DFT results

formula; symmetry; system; functional; remark; result
Sr2Pd2Ga(100) slab; Fdd2, no. 43; 7.6-Å-thick slab; PBEsol; -; electronic DOS in a window of about ±0.2 eV centered on the Fermi energy 0.730 states/eV per atom
Zr4Ag3(100) slab; I4/mmm, no. 139; 8.4-Å-thick slab; HSE06; -; electronic DOS in a window of about ±0.2 eV centered on the Fermi energy 0.749 states/eV per atom
URu2Si2(100) slab; I4/mmm, no. 139; 4.1-Å-thick slab; r2SCAN; "not the ground state; doubtful: this method may have relaxed the cell to another structure than the given one"; "electronic DOS in a window of about ±0.2 eV centered on the Fermi energy 0.572 states/eV per atom; spin polarisation in the vicinity of the Fermi level 26.99 %; largest on-site spin moment 0.917 μB"
ScZrIn(10-10) slab; P63/mmc, no. 194; 8.6-Å-thick slab; vdW-DF2; doubtful: the cells may differ in a second way, such as a distortion that only some of them made, so their differences needn't come from the stated change; electronic DOS in a window of about ±0.2 eV centered on the Fermi energy 1.271 states/eV per atom
MoNi2Zn; -; slab model of the (110) surface, approx. thickness 7 Å, W instead of the outermost Mo; HSE06; -; electronic DOS in a window of about ±0.2 eV centered on the Fermi energy 0.417 states/eV per atom
Fe8Al2Si(001) slab; C2/m, no. 12; 5.3-Å-thick slab; PBEsol; -; "electronic DOS in a window of about ±0.2 eV centered on the Fermi energy 0.782 states/eV per atom; spin polarisation in the vicinity of the Fermi level -29.33 %; largest on-site spin moment 2.792 μB"
BaPdIn; C2/m; (010) surface, 9.5 Å film; LDA; -; electronic DOS in a window of about ±0.2 eV centered on the Fermi energy 0.653 states/eV per atom
Rh5Ni4; I4/mmm; (101) surface, 13.2 Å film; r2SCAN+rVV10; -; "electronic DOS in a window of about ±0.2 eV centered on the Fermi energy 1.186 states/eV per atom; spin polarisation in the vicinity of the Fermi level -29.70 %; largest on-site spin moment 1.064 μB"
Y8IrZn2; C2/m; (110) surface, 14.5 Å film; PBEsol; -; electronic DOS in a window of about ±0.2 eV centered on the Fermi energy 1.021 states/eV per atom
RuIr4Co3(110) slab; P4/mmm, no. 123; 3.7-Å-thick slab; HSE06; -; "electronic DOS in a window of about ±0.2 eV centered on the Fermi energy 0.579 states/eV per atom; spin polarisation in the vicinity of the Fermi level -16.72 %; largest on-site spin moment 2.248 μB"
ZrTi2V2N5; I4/mmm, no. 139; -; PBEsol; -; electronic DOS in a window of about ±0.2 eV centered on the Fermi energy 0.560 states/eV per atom
NbTi2C3; P-3m1; (10-10) surface, 10.7 Å film; r2SCAN+SOC; -; electronic DOS in a window of about ±0.2 eV centered on the Fermi energy 0.255 states/eV per atom
Pt4S2Se3Te3; Cm, no. 8; free-standing 2D crystal, 2-layer slab; N12; -; electronic DOS in a window of about ±0.2 eV centered on the Fermi energy 0.284 states/eV per atom
Ca2Pd2Cu(100) slab; Immm, no. 71; 6.4-Å-thick slab; r2SCAN; -; electronic DOS in a window of about ±0.2 eV centered on the Fermi energy 0.426 states/eV per atom
Nb; P63/mmc; (10-10) surface, 9.4 Å film; HSE06; -; electronic DOS in a window of about ±0.2 eV centered on the Fermi energy 0.896 states/eV per atom
LaPtAuSi2; P4/nmm, no. 129; -; SCAN+rVV10; -; electronic DOS in a window of about ±0.2 eV centered on the Fermi energy 0.307 states/eV per atom
Ir2ZnAl(110) slab; Fm-3m, no. 225; 6.3-Å-thick slab; PBEsol; doubtful; electronic DOS in a window of about ±0.2 eV centered on the Fermi energy 0.718 states/eV per atom
ScZr8(001) slab; I4/mmm, no. 139; 8.8-Å-thick slab; PBEsol; -; electronic DOS in a window of about ±0.2 eV centered on the Fermi energy 1.928 states/eV per atom
Zr6CO2; -; slab model of the (10-10) surface, thickness: approx. 15 Å, indexing: ordered cell, substitution: Se for outermost O; PBEsol; -; electronic DOS in a window of about ±0.2 eV centered on the Fermi energy 0.866 states/eV per atom
Ti2VIr3; P4/mmm; (110) surface, 8.0 Å film; LDA; -; electronic DOS in a window of about ±0.2 eV centered on the Fermi energy 0.991 states/eV per atom
Hf2ZrNbN4; R-3m; (11-20) surface, 6.3 Å film; LDA; -; electronic DOS in a window of about ±0.2 eV centered on the Fermi energy 0.483 states/eV per atom
Sc5Sb4S; I4/mmm, no. 139; -; SOGGA; -; electronic DOS in a window of about ±0.2 eV centered on the Fermi energy 0.287 states/eV per atom
Ni5GaSe2; I4/mmm, no. 139; -; HISS; -; electronic DOS in a window of about ±0.2 eV centered on the Fermi energy 0.307 states/eV per atom
Mn2Ge; -; slab model of the (10-10) surface, approx. thickness 14 Å, Fe instead of the outermost Mn; BEEF-vdW; -; "electronic DOS in a window of about ±0.2 eV centered on the Fermi energy 0.977 states/eV per atom; spin polarisation in the vicinity of the Fermi level -24.08 %; largest on-site spin moment 2.596 μB"